Calculated properties

* slab model of the orthorhombic Pca21 ZrO2 (100) surface (free-standing, 4 cation layers), polar axis c, with 2 × (O replaced by 2 F) on each face per 26 Å² cell: HSE06 on r²SCAN+rVV10 geometries (remark: not checked against measurements; the bare film is only metastable) reaction energy relative to the bare film per O replaced by 2 F, consuming HF and releasing H2O (negative if favorable) -2.295 eV, ionization energy shift with respect to the bare film (referenced to the bulk band edge, average of both faces) 1.61 eV